DFT results

[r2SCAN+rVV10 with HSE06 band edges] P63/mmc Ti(10-10) on Pna21 BeSiN2(010), fit 3 (remark: this method failed a lab check: a barrier's change between two metals on one substrate): electron Schottky barrier = 2.77 eV, hole Schottky barrier = 3.73 eV
[r2SCAN+rVV10 with HSE06 band edges] VSe2/ML arsenene junction (remark: this method failed a lab check: a barrier's change between two contacts, against spectra): electron Schottky barrier = 1.34 eV, hole Schottky barrier = 0.766 eV